At the r2SCAN level, the Ir interstitial in β-Si<sub>3</sub>N<sub>4</sub> [No. 176] (M<sub>tot</sub> = 0 μ_B at q = -1, M<sub>tot</sub> = 1 μ_B at q = -2) (remark: one charge is never the lowest (negative U)) shows a mass-weighted displacement ΔQ between the charge states (-1/-2) of 9.28 amu^½ Å and a largest displacement of an atom between the charge states (-1/-2) of 0.56 Å.

According to HSE06//r2SCAN+rVV10, the removal of one surface atom as SiH4(g) on Si(111), with one H on each top Si atom, after adsorbing 5.2 H per nm² (1.15 nm² cell) (remark: not checked against measurements; a rebuilt layer, which a real surface needn't reach; an upper bound) has a removal energy (at the easiest site found, with any ligands taken from the surface) of 2.35 eV.

According to scalar-relativistic ωB97M-V, an isolated pair of neutral Rb and Ag atoms (lowest electronic state found, relative to the separate atoms) (remark: not checked against measurements) has an interaction energy (2.2 Å apart) of 0.642 eV, an interaction energy (2.4 Å apart) of -0.451 eV and an interaction energy (2.6 Å apart) of -1.050 eV.

At the r2SCAN+rVV10//rev-vdW-DF2 level, SiClF adsorbate on the silicon-terminated (112) face of tetragonal-phase MoSi<sub>2</sub> (remark: the same calculation in rev-vdW-DF2 missed its lab check) shows a formation energy (against HF(g), SiH4(g), HCl(g) and H2(g)) of -2.74 eV.

According to r2SCAN, Si-doped Rh Σ5 (310)[001] symmetric tilt grain boundary (fcc) (A = 0.91 nm² per solute) (remark: only its sign was checked against measurements) has a Rice-Wang change in the work of separation per solute atom (negative if embrittling) (solute left where the cleavage finds it) of 0.28 eV and a change in the work of separation per area (solute left where the cleavage finds it) of 0.05 J/m².

At the LAK on r2SCAN geometries level, an In atom (neighbours O at 2.07, 2.09, 2.14, 2.15 and 2.46 Å; nearest metal In at 3.27 Å; 4.1 Å from the defect) at an O vacancy holding one H (charge 0; as H on metal; the missing O was bonded to 2 Ga and 1 Zn; nearest metals Zn at 2.1 Å, In at 2.1 Å, In at 2.5 Å, Ga at 3.2 Å and Ga at 3.6 Å) in amorphous In-Ga-Zn oxide (In:Ga:Zn = 2:3:1) (remark: not checked against measurements; a learned potential made the glass; the isotropic part lacks core polarization; this form is never the stable one in HSE06) shows an isotropic ¹¹⁵In hyperfine coupling of 69.8 MHz, a principal ¹¹⁵In hyperfine value (smallest in size) of 69.3 MHz, a principal ¹¹⁵In hyperfine value (middle in size) of 69.5 MHz and a principal ¹¹⁵In hyperfine value (largest in size) of 70.7 MHz.

According to HSE06 on r2SCAN geometries, an O atom (bonded to 2 Ga and 1 Zn; 2.48 Å from the defect) at an O vacancy (charge 0; the missing O was bonded to 1 In, 1 Ga and 2 Zn; nearest metals In at 1.5 Å, Ga at 1.8 Å, Zn at 2.2 Å, Zn at 2.7 Å and Ga at 3.5 Å) in amorphous InGaZnO<sub>4</sub> generated with a cooling rate of 3 K/ps (remark: such values missed their lab check; a learned potential made the glass; includes a lasting rearrangement of the glass) has a quadrupole coupling C_Q of ¹⁷O of -4.04 MHz.

At the r2SCAN + a Boltzmann size-effect model level, gamma-TiAl (J ⟂ [010] within the (100) surface plane, single crystal, Fuchs-Sondheimer-type diffuse surfaces with p = 0) (remark: not checked against measurements; its bulk resistivity comes from a calculation that missed its lab check) shows a thin-film resistivity at 295 K (5 nm thick) of 34.3 μΩ cm, a thin-film resistivity at 295 K (10 nm thick) of 29.2 μΩ cm and a thin-film resistivity at 295 K (20 nm thick) of 26.5 μΩ cm.

At the r2SCAN ΔSCF on r2SCAN+rVV10 geometries level, a surface Ni atom (bonded to H, 6 Al and 4 Ni, and to Ge of the adsorbate; level with the adsorbate-free surface's top heavy atom; one of 2 alike) beside reacted GeH4 (split into GeH3 (on Ni) and H (on Ni)) on bare NiAl(110) (coverage 1.08 per nm²) (remark: its lab check passed, but had no case like this; other products may be lower) shows a core-level Ni 2p3/2 binding energy (from the Fermi level, calibrated to one measured line) of 853.02 eV, a core-level Ni 2p3/2 binding-energy shift (relative to the substrate's own line) of 0.15 eV, an initial-state part of the Ni 2p3/2 shift (relative to the substrate's own line) of 0.16 eV and a final-state (screening) part of the Ni 2p3/2 shift (relative to the substrate's own line) of -0.01 eV.

According to transition-state theory on HSE06-D3(BJ)//r2SCAN+rVV10, RuO4 adsorbed on methylated a-SiO<sub>2</sub> representing SiOCH, with surface densities of 2.8 nm⁻² for Si-CH<sub>3</sub> and 1.4 nm⁻² for OH (1.45 nm² supercell, gas pressure 10 Pa) (remark: not checked against measurements; a lower, reacted state exists; one patch of a glass that a learned potential made; the slab may have a lower form) has a log10 of the equilibrium fractional coverage by the intact molecule, ignoring reactions (250 °C) of -5.5.

At the rev-vdW-DF2//r2SCAN+rVV10 level, the reconstructed hydroxylated (0001) surface of hexagonal La<sub>2</sub>O<sub>3</sub> with 0.8 of its OH groups per nm² replaced by bromine (1.20 nm² slab cell) shows a shift of the vacuum level from the unmodified surface (against the potential deep in the slab) of 0.38 eV.

At the r2SCAN+rVV10 level, tetrakis(dimethylamido)zirconium adsorbed on amorphous HfO<sub>2</sub> surface bearing 6.7 OH groups per nm² (in-plane cell area 1.19 nm²) (remark: one patch of a glass that a learned potential made) shows a change in the cell's dipole moment on adsorption (positive if its positive end points outward) of 0.21 e Å, a zero-point correction to the adsorption energy of 0.07 eV and a harmonic entropy of adsorption (250 °C, 1 bar) of -228 J/(mol K).

According to a collision-limit estimate on PBE0-D3(BJ), the gas-phase reaction MoMe5 → MoMe4 + Me (remark: not checked against measurements) has a log10 of an upper bound on the high-pressure rate constant in s⁻¹ (200 °C) of 4.5, a log10 of an upper bound on the high-pressure rate constant in s⁻¹ (300 °C) of 6.9 and a log10 of an upper bound on the high-pressure rate constant in s⁻¹ (400 °C) of 8.5.

At the ωB97M-V//ωB97X-D3(BJ) level, the gas-phase reaction e + TiClBr → TiBr + Cl⁺ + 2e (remark: not checked against measurements) shows a thermochemical threshold energy at 0 K of 18.00 eV.

According to r2SCAN+rVV10, the reaction C5H7O2* + H* → Hacac at a full inhibitor layer of acetylacetone (enol) (bound by Hacac + OH* → C5H7O2* + H2O; 3.1 per nm²) on amorphous Ta<sub>2</sub>O<sub>5</sub> surface bearing 4.7 OH groups per nm² (in-plane cell area 1.27 nm²) (remark: this method missed its lab check on layers' densities and losses; one patch of a glass that a learned potential made; other bonds change too; the gaseous product is hardly bound there; the slab has a lower form) has a reaction energy (to the adsorbed products) of 1.16 eV.

At the PBE0-D3(BJ) level, gaseous LaCp3(AsH3) shows a dipole moment of 2.23 D, a HOMO energy of -5.81 eV, a calculated HOMO-LUMO gap of 4.99 eV, a zero-point energy of 720.2 kJ/mol, a standard entropy at 298 K of 584 J/(mol K) and a harmonic wavenumber of the strongest infrared band of 780 cm-1.

According to r2SCAN, an O atom (bonded to 2 In and 1 Ga; 3.19 Å from the defect) at an O vacancy holding two H (charge +2; as one H on metal and a hydroxyl; the missing O was bonded to 2 In, 1 Ga and 1 Zn; nearest metals In at 1.6 Å, Ga at 2.4 Å, In at 2.5 Å, Zn at 2.8 Å and In at 3.7 Å) in amorphous phase of In-Ga-Zn-O with 4:1:1 cation stoichiometry (remark: not checked against measurements; a learned potential made the glass; without the cell's charged background, about 0.2 eV higher per unit of positive charge; with the core hole its sign may differ) has an initial-state O 1s binding-energy shift (relative to its element's mean in the defect-free film) of -0.06 eV and an initial-state O 1s binding-energy shift (relative to the same atom without the defect) of -0.09 eV.

According to r2SCAN on r2SCAN+rVV10 geometries, a surface Co atom (bonded to 9 Co, and to 2 F of the adsorbate; 0.1 Å above the adsorbate-free surface's top heavy atom) beside reacted ClF3 (split into Cl (on Co) and 3 × F (on Co)) on clean Co(0001) (adsorption density 1.19 nm⁻²) (remark: other products may be lower) has a Bader charge of Co (ground state) of 0.37 e, a Bader charge of Co (with the core hole, counting its charge) of 0.20 e, a local spin moment of Co (ground state) of 2.03 μB and a local spin moment of Co (with the core hole) of 0.70 μB.

At the r2SCAN-D4//ωB97X-D3(BJ) level, the gas-phase dissociative electron attachment e⁻ + MoCp(NH2)2 → MoCp(NH2)⁻ + NH2 (remark: not checked against measurements; a ground state's spin is unsure) shows a thermochemical threshold energy at 0 K of 2.80 eV.

At the r2SCAN+rVV10 on rescaled r2SCAN geometries level, the V_Al–Ar complex in RuAl [No. 221] (Ar next to 7 Al and 7 Ru, one Ru atom moved from its own site to a site of Al, including the vacancy's formation, Ar taken from Ar gas, removed Al referred to the pure element) (remark: not checked against measurements) shows a solution energy (without zero-point energy) of 9.60 eV and a solution energy (with zero-point energy from r2SCAN) of 9.63 eV.

According to LAK + Boltzmann transport with a constant relaxation time, LuPtSn [No. 189] (structure optimized with r2SCAN) (remark: the same calculation in r2SCAN missed its lab check on Hall coefficients for a constant mean free path; so anisotropic that a polycrystal's value can lie far from the mean) has an ordinary weak-field Hall coefficient at 295 K (negative if electron-like) (field along a) of 4.21 ×10⁻¹⁰ m³/C, an ordinary weak-field Hall coefficient at 295 K (negative if electron-like) (field along c) of 38.4 ×10⁻¹⁰ m³/C and an ordinary weak-field Hall coefficient at 295 K (negative if electron-like) (averaged over directions) of 15.6 ×10⁻¹⁰ m³/C.

At the r2SCAN+rVV10 level, N2H4 adsorbed on Ir(111), with a quarter layer of O in fcc hollows (2×2) (coverage 0.98 per nm², intact) (remark: not checked against measurements) shows an adsorption energy (negative if bound) of -2.03 eV.

At the transition-state theory on ωB97M-V//PBE0-D3(BJ) level, the gas-phase reaction Ta(NEt)(OiPr)3 → Ta(NEt)H(OiPr)2 + Me2CO (remark: not checked against measurements; the saddle lies below the separated products) shows a log10 of the high-pressure rate constant in s⁻¹ (200 °C) of -7.0, a log10 of the high-pressure rate constant in s⁻¹ (300 °C) of -3.4 and a log10 of the high-pressure rate constant in s⁻¹ (400 °C) of -0.9.

According to r2SCAN+rVV10, a short-circuited capacitor of tetragonal P4mm PbTiO<sub>3</sub>(001) with Rh-terminated RhAl(001) electrodes (16 cation planes thick, ending in TiO2 below and PbO above, CsCl-type RhAl strained to fit the film, abrupt single-domain model) (remark: not checked against measurements) has a lower principal strain of the electrode to fit the film (positive if tensile) of -7.8 % and a higher principal strain of the electrode to fit the film (positive if tensile) of -7.8 %.

At the transition-state theory on r2SCAN+rVV10 level, one NH3 molecule in amorphous SiO2 with one OH group to six Si (modelled as Si36O75H6) (remark: not checked against measurements; the glass is a bond-switching model; uncertain by an order of magnitude or more; a real film may be far more permeable; in some cells what the saddle joins is unconfirmed, or the barrier is only a lower bound for its path, or a lower path may be missing, or one of the path's saddles is unconfirmed, so the barrier may be too low) shows a log10 of the permeability in mol/(m s Pa) (dilute gas, 200 °C, median over 5 cells) of -20.0 and a log10 of the permeability in mol/(m s Pa) (dilute gas, 400 °C, median over 5 cells) of -18.8.

According to PBEsol, Cu on Ti's site in rock-salt TiC [Fm-3m] (remark: not checked against measurements) has an isotropic principal value of the elastic dipole (positive if it expands the crystal) of -1.4 eV.

According to transition-state theory on rev-vdW-DF2//r2SCAN+rVV10, the reaction [C6H5N]H* + Ru(EtCp)2 → [C6H5N]Ru(EtCp)* + EtCpH (Ru(EtCp)2 = bis(ethylcyclopentadienyl)ruthenium) at a full inhibitor layer of aniline (bound by aniline → C6H6N* + ½ H2; 2.6 per nm²) on bare Mo(110) (1.54 nm² cell, gas at 10 Pa) (remark: not checked against measurements; with estimated vibrations) has a log10 of the net rate per site in s⁻¹, ignoring competing reactions (150 °C) of -32.4, a log10 of the net rate per site in s⁻¹, ignoring competing reactions (250 °C) of -26.5 and a log10 of the net rate per site in s⁻¹, ignoring competing reactions (350 °C) of -22.5.

At the HSE06 level, an O vacancy in beta-Ga<sub>2</sub>O<sub>3</sub> (charge +1, spin 1/2, on the O site with 3 Ga at a mean 1.91 Å, about Cs symmetry, nucleus: O with 3 Ga at 1.84 to 1.96 Å, 3.55 Å from the atom with the most spin, mean of 2 alike) (remark: this charge is never the stable one) shows an isotropic ¹⁷O hyperfine coupling a of -11.3 MHz, an axial ¹⁷O hyperfine coupling b (A∥ = a + 2b) of -1.90 MHz, a quadrupole coupling eQVzz/h of ¹⁷O of 5.73 MHz, a field-gradient asymmetry η of 0.32, a net spin on the atom (in its Voronoi cell) of 0.015 electrons and a net s spin on the atom (in its PAW sphere) of 0.001 electrons.

At the RPA+rSE@PBEsol//r2SCAN+rVV10 level, HF adsorbed on hydroxylated monoclinic ZrO2(-111), with 4.5 bridging OH per nm² (coverage 0.75 per nm², intact) (remark: not checked against measurements; at best metastable, as a reacted form is lower in r2SCAN+rVV10) shows an adsorption energy (negative if bound) of -0.88 eV.

At the PBEsol level, the band of the C-H stretch of CH3 bonded to N (the 2nd highest in wavenumber of 3 such; 2 modes per cell) at the reacting site after the step N-H* + Hf(NEtMe)4 → N-Hf(NEtMe)3* + HNEtMe on AlN(10-10) fully covered with Al–NH<sub>2</sub> and N–H groups (one adsorbate per top-layer Al or N) (0.9 nm² per periodic cell) (remark: not checked against measurements; the product may have lower forms) shows an infrared intensity (per cell, field normal to the surface) of 52 km/mol.

At the a collision-limit estimate on ωB97M-V//PBE0-D3(BJ) level, the gas-phase reaction SbH2(SiH3) → SbH2 + SiH3 (remark: not checked against measurements) shows a log10 of an upper bound on the high-pressure rate constant in s⁻¹ (200 °C) of -9.3, a log10 of an upper bound on the high-pressure rate constant in s⁻¹ (300 °C) of -4.7 and a log10 of an upper bound on the high-pressure rate constant in s⁻¹ (400 °C) of -1.4.

At the scalar-relativistic CCSD(T) level, an isolated Si⁰–Lu⁰ atom pair (for the lowest-energy unrestricted determinant found) (remark: unlike r2SCAN's) shows a net number of unpaired spins (0.6 Å apart) of 1.